Compound	Symmetry	Functional	Density ρ [g/cm^3]	Nearest-neighbor distance averaged over all atoms [Å]
Sc6CoNi	Pmmm	GGA-PBEsol	4.134	2.792